When rock salt GaN with Be on 8.33% of the cation sites and Si on 8.33% of the cation sites (stress-free, one quasi-random Ga40Be4Si4N48 cell) is calculated with r²SCAN+rVV10, the effective coordination number of gallium is 5.8, the d_mean(Ga), bond length is 2.089 Å, the effective coordination number of silicon is 5.9, the d_mean(Si), bond length is 1.937 Å, the effective coordination number of beryllium is 3.0 and the d_mean(Be), bond length is 1.724 Å. We ran r²SCAN+rVV10 on Sr+Sn co-substituted GaN in the zinc blende structure (cation site fractions: Sr 12.5%, Sn 12.5%) (zero pressure, one Ga36Sr6Sn6N48 SQS) and found that its effective coordination number of gallium is 3.9, its d_mean(Ga), bond length is 1.963 Å, its effective coordination number of tin is 4.0, its d_mean(Sn), bond length is 2.065 Å, its effective coordination number of strontium is 4.0 and its d_mean(Sr), bond length is 2.388 Å. We ran r²SCAN+rVV10 on rock salt GaN with Mg on 12.5% of the cation sites and Ge on 12.5% of the cation sites (stress-free, one quasi-random Ga36Mg6Ge6N48 cell) and found that its effective coordination number of gallium is 5.9, its d_mean(Ga), bond length is 2.104 Å, its effective coordination number of germanium is 5.9, its d_mean(Ge), bond length is 2.036 Å, its effective coordination number of magnesium is 6.0 and its d_mean(Mg), bond length is 2.175 Å. When beryllium- and hafnium-codoped wurtzite GaN, with 8.33% and 8.33% of cation sites occupied, respectively (zero pressure, one Ga40Be4Hf4N48 SQS) is calculated with r²SCAN+rVV10, the effective coordination number of gallium is 4.0, the d_mean(Ga), bond length is 1.947 Å, the effective coordination number of beryllium is 4.0, the d_mean(Be), bond length is 1.828 Å, the effective coordination number of hafnium is 4.0 and the d_mean(Hf), bond length is 2.030 Å.